Computed values

Formula	Space group	Case	Theory	Remark	Result
diamond cubic Si	-	iron-carbon pair (Fe_i–C_Si), net magnetization 3 μB (q = +1), 2 μB (q = 0), metastable geometry for q = +1	DD-r²SCAN	the pair isn't bound at some charges; such barriers missed their lab check, and real ones can be far lower	Marcus capture barrier (electron capture at charge +1) 0.67 eV; Marcus capture barrier (hole capture at charge 0) 0.40 eV
α-Al2O3	R-3c	F on O's site next to a vacancy of O, net spin 0 μB at charge +3 and 1 μB at charge +2, in a metastable form at charge +2	r²SCAN	the pair isn't bound at some charges; such barriers missed their lab check, and real ones can be far lower	Marcus capture barrier (electron capture at charge +3) 1.03 eV; classical capture barrier from the configuration-coordinate curves (hole capture at charge +2) 0.21 eV; Marcus capture barrier (hole capture at charge +2) 0.20 eV
baddeleyite-type HfO2	-	silicon-carbon pair (Si_Hf–C_O), O site in a shell of 4 Hf, mean radius 2.20 Å, charge states +2 and +1 with net moments of 0 μB and 1 μB respectively, the +2 state being metastable	HSE06	it has rearranged away from the named sites; one charge is never the lowest (negative U); such barriers missed their lab check, and real ones can be far lower	Marcus capture barrier (electron capture at charge +2) 0.84 eV
monoclinic Ga2O3	-	hydrogen-nitrogen pair (H_i–N_O), O site in a shell of 3 Ga, mean radius 1.87 Å, charge states +1 and 0 with net moments of 1 μB and 0 μB respectively, the +1 state being metastable	DD-r²SCAN	one charge is never the lowest (negative U); from an extrapolated curve; such barriers missed their lab check, and real ones can be far lower	Marcus capture barrier (electron capture at charge +1) 1.22 eV
wurtzite GaN	P63mc	O on N's site next to a vacancy of N, net spin 0 μB at charge +2 and 1 μB at charge +1, in a metastable form at charge +2	DD-r²SCAN	the pair isn't bound at some charges; such barriers missed their lab check, and real ones can be far lower	Marcus capture barrier (electron capture at charge +2) 0.02 eV; classical capture barrier from the configuration-coordinate curves (hole capture at charge +1) 1.24 eV; Marcus capture barrier (hole capture at charge +1) 1.13 eV
4H-SiC	-	vacancy-aluminum pair (V_C–Al_Si), h site of C, k site of Si, net magnetization 0 μB in the +1 charge state and 1 μB in the 0 charge state, +1 charge state in a metastable structure	HSE06	such barriers missed their lab check, and real ones can be far lower	Marcus capture barrier (electron capture at charge +1) 0.30 eV; classical capture barrier from the configuration-coordinate curves (hole capture at charge 0) 1.24 eV; Marcus capture barrier (hole capture at charge 0) 1.25 eV
α-quartz SiO2	P3221	P on Si's site next to P on Si's site, net spin 1 μB at charge -1 and 0 μB at charge -2, in a metastable form at charge -1	HISS	one charge is never the lowest (negative U); one vibration describes it poorly; other motions may carry the capture; such barriers missed their lab check, and real ones can be far lower	Marcus capture barrier (electron capture at charge -1) 0.05 eV
wurtzite BeO	P63mc	oxygen-site fluorine (F_O), total spin moment of 0 μB in the +1 charge state and 1 μB in the 0 charge state	HSE06	one charge is never the lowest (negative U); the carrier changes its orbital on the way; from an extrapolated curve; such barriers missed their lab check, and real ones can be far lower	Marcus capture barrier (electron capture at charge +1) 0.11 eV
ZrHfO4	Pc	oxygen-site carbon (C_O), 2Hf+2Zr-coordinated O site (mean 2.19 Å), net spin polarization 0 μB in the +4 charge state and 1 μB in the +3 charge state, +4 state taken in its metastable configuration	HISS	it has rearranged away from the named sites; such barriers missed their lab check, and real ones can be far lower	Marcus capture barrier (electron capture at charge +4) 0.53 eV
cubic Y2O3	-	yttrium-site copper (Cu_Y), Y site in a shell of 6 O, mean radius 2.28 Å, charge states 0 and -1 with net moments of 2 μB and 1 μB respectively, the 0 state being metastable	r²SCAN	the host also self-traps holes; such barriers missed their lab check, and real ones can be far lower	Marcus capture barrier (hole capture at charge -1) 0.00 eV
c-In2O3	-	oxygen-site carbon (C_O), total spin moment of 1 μB in the +3 charge state and 0 μB in the +2 charge state	DD-r²SCAN	it has rearranged away from the named sites; a lower state was found; one charge is never the lowest (negative U); the host also self-traps holes; from an extrapolated curve; such barriers missed their lab check, and real ones can be far lower	Marcus capture barrier (hole capture at charge +2) 0.24 eV
zinc-blende ZnS	F-43m	sulfur antisite on the zinc site (S_Zn), total spin moment of 1 μB in the +1 charge state and 0 μB in the 0 charge state	HISS	the carrier changes its orbital on the way; such barriers missed their lab check, and real ones can be far lower	Marcus capture barrier (hole capture at charge 0) 0.03 eV
wurtzite ZnO	P63mc	oxygen-site arsenic (As_O), total spin moment of 1 μB in the +4 charge state and 0 μB in the +3 charge state	HSE06	it has rearranged away from the named sites; one charge is never the lowest (negative U); the same atoms are lower as another defect; an unsure charge correction; such barriers missed their lab check, and real ones can be far lower	Marcus capture barrier (electron capture at charge +4) 0.37 eV; classical capture barrier from the configuration-coordinate curves (hole capture at charge +3) 0.06 eV; Marcus capture barrier (hole capture at charge +3) 0.06 eV
wurtzite AlN	P63mc	vacancy-hafnium pair (V_N–Hf_Al), total spin moment of 2 μB in the 0 charge state and 1 μB in the -1 charge state	DD-r²SCAN	such barriers missed their lab check, and real ones can be far lower	Marcus capture barrier (electron capture at charge 0) 0.39 eV
alpha-quartz GeO2	P3121	oxygen vacancy (V_O), net magnetization 1 μB (q = +1), 0 μB (q = 0), metastable geometry for q = +1	HSE06	one charge is never the lowest (negative U); such barriers missed their lab check, and real ones can be far lower	Marcus capture barrier (electron capture at charge +1) 1.37 eV; classical capture barrier from the configuration-coordinate curves (hole capture at charge 0) 0.00 eV; Marcus capture barrier (hole capture at charge 0) 0.01 eV
β-Si3N4	-	vacancy-phosphorus pair (V_N–P_Si), 3-fold Si-coordinated N site, mean distance 1.74 Å, total magnetic moment 0 μB for q = 0 and 1 μB for q = -1	r²SCAN	one charge is never the lowest (negative U); such barriers missed their lab check, and real ones can be far lower	Marcus capture barrier (electron capture at charge 0) 0.04 eV; Marcus capture barrier (hole capture at charge -1) 1.51 eV
cubic GaAs	-	hydrogen-arsenic pair (H_i–As_Ga), net magnetization 0 μB (q = +1), 1 μB (q = 0), metastable geometry for q = +1	DD-r²SCAN	one charge is never the lowest (negative U); such barriers missed their lab check, and real ones can be far lower	Marcus capture barrier (electron capture at charge +1) 0.82 eV; classical capture barrier from the configuration-coordinate curves (hole capture at charge 0) 0.60 eV; Marcus capture barrier (hole capture at charge 0) 0.45 eV
monoclinic ZrO2	P21/c	Pt on Zr's site, net spin 2 μB at charge +2 and 1 μB at charge +1	HSE06	the same atoms are lower as another defect; the host also self-traps holes; from an extrapolated curve; such barriers missed their lab check, and real ones can be far lower	Marcus capture barrier (hole capture at charge +1) 0.08 eV
anatase TiO2	-	titanium-site germanium (Ge_Ti), total spin moment of 1 μB in the +1 charge state and 0 μB in the 0 charge state	r²SCAN	one charge would lose its carrier to a band; from an extrapolated curve; such barriers missed their lab check, and real ones can be far lower	Marcus capture barrier (electron capture at charge +1) 0.96 eV